Computed values

Q: What does ωB97X-D3(BJ) give for the gas-phase protolysis MoO2(acac)2 + CH3OH → MoO2(CH3O)(acac) + Hacac (Hacac: acetylacetone (enol), acac: acetylacetonate)?
A: The change in entropy from reactants to products at 298 K and 1 bar is 33.9 J/(mol K) and the ZPE correction to ΔH_rxn is 1.8 kJ/mol.

Q: What does ωB97X-D3(BJ) give for the gas-phase abstraction Ir(cod)Cp + CH3 → Ir(cyclo[CH2CH2CHCHCH2CHCHCH])Cp + CH4 (cod: 1,5-cyclooctadiene)?
A: The change in entropy from reactants to products at 298 K and 1 bar is 3.0 J/(mol K) and the ZPE correction to ΔH_rxn is 1.6 kJ/mol.

Q: What does PBE0-D3(BJ) give for the gas-phase reaction Al(SiH3)3 → Al(SiH3)2 + SiH3 (remark: not checked against measurements)?
A: The ΔS(298 K, 1 bar) for the reaction is 157 J/(mol K).

Q: What does ωB97X-D3(BJ) give for the gas-phase ligand exchange RuOF4 + Zn(C2H5)2 → RuO(C2H5)F3 + Zn(C2H5)F?
A: The change in entropy from reactants to products at 298 K and 1 bar is -0.1 J/(mol K) and the ZPE correction to ΔH_rxn is 3.1 kJ/mol.

Q: What does ωB97X-D3(BJ) give for the HfF3 + GeH3F abstraction channel of the gas-phase HfF4 + GeH3 reaction?
A: The change in entropy from reactants to products at 298 K and 1 bar is 14.1 J/(mol K) and the ZPE correction to ΔH_rxn is 6.8 kJ/mol.

Q: What does ωB97X-D3(BJ) give for the gas-phase conversion of AlH(CH3)I to AlHI2 via protonolysis by HI with release of CH4?
A: The change in entropy from reactants to products at 298 K and 1 bar is -23.8 J/(mol K) and the ZPE correction to ΔH_rxn is 13.1 kJ/mol.

Q: What does ωB97X-D3(BJ) give for the gas-phase abstraction Rh(EtCp)(CO)2 + Cl → Rh(cyclo[C(CH2CH2)CHCHCHCH])(CO)2 + HCl?
A: The change in entropy from reactants to products at 298 K and 1 bar is 31.4 J/(mol K) and the ZPE correction to ΔH_rxn is -22.1 kJ/mol.

Q: What does ωB97X-D3(BJ) give for the gas-phase protolysis SiHCl2I + HI → SiHClI2 + HCl?
A: The change in entropy from reactants to products at 298 K and 1 bar is -1.6 J/(mol K) and the ZPE correction to ΔH_rxn is 1.5 kJ/mol.

Q: What does ωB97X-D3(BJ) give for the insertion channel of the gas-phase SiH2 + MoI4 reaction leading to Mo(SiH2I)I3 (remark: the bond is only partly broken in the product)?
A: The change in entropy from reactants to products at 298 K and 1 bar is -143.1 J/(mol K) and the ZPE correction to ΔH_rxn is 15.2 kJ/mol.

Q: What does ωB97X-D3(BJ) give for the gas-phase ligand exchange Ir(hfac)(CO)2 + SiH3N(CH3)2 → Ir(N(CH3)2)(CO)2 + SiH3OC(CF3)(CHC(CF3)(O)) (hfac: hexafluoroacetylacetonate)?
A: The change in entropy from reactants to products at 298 K and 1 bar is 18.0 J/(mol K) and the ZPE correction to ΔH_rxn is -0.3 kJ/mol.

Q: What does ωB97X-D3(BJ) give for gas-phase ligand exchange between ZrF4 and SiCl4 to form ZrClF3 and SiCl3F?
A: The change in entropy from reactants to products at 298 K and 1 bar is 22.9 J/(mol K) and the ZPE correction to ΔH_rxn is 1.3 kJ/mol.

Task: estimate the ωB97X-D3(BJ) result for gas-phase SiHCl3 activation by Pt(CH3)2 through oxidative addition to yield PtH(SiCl3)(CH3)2 (remark: a species has a lower, rearranged form; the bond is only partly broken in the product).
Answer: change in entropy from reactants to products at 298 K and 1 bar -159.5 J/(mol K) and ZPE correction to ΔH_rxn 4.5 kJ/mol